LiSbF2Br2 (P4mm) by revPBE+D3(BJ) (remark: doubtful) => harmonic mean of the directional hole effective masses 1.010 m_0
In2GaP2As (Imm2) by PET-OMAD-S+D3(BJ) (machine-learned potential) => min. optical phonon freq. at Γ (imag. as negative) 63.16 cm⁻¹
Sc6InN7 (R-3m), under uniaxial strain of +2.25% in the [11-20] direction, other dimensions fixed by PET-OMat-S (machine-learned potential) => energy difference ΔE with respect to the unstrained lattice 6.821 meV atom⁻¹, uniaxial normal stress (compression negative) 8.082 GPa
Cs3BrI2 (P4/mmm), +1.5% biaxial strain in the (001) plane by GGA-PBEsol => CBM effective mass 0.29 m_0
MnFe3 (Cmmm) by r²SCAN (remark: doubtful) => ΔHf 0.68 eV per atom
TaNb3VN5 (R3m), at a pressure of 4 GPa by r²SCAN => density of states within about 0.2 eV of the Fermi energy 0.524 states/eV per atom
Cs2TlPb3I9 (P-3m1) by PET-OMAD-S (machine-learned potential) => ΔHf -0.95 eV per atom
Pb2HfTiO6 (P4/mmm) by SevenNet-l3i5 (machine-learned potential) (remark: without LO-TO splitting) => highest phonon wavenumber at q = 0 (without LO–TO splitting) 770 cm⁻¹